Cd2GeSe4 (space group I-42m) by MS1 (remark: doubtful: it includes the strain energy of another functional's geometry) → total-energy difference E − E_Aem2 -74.47 meV per atom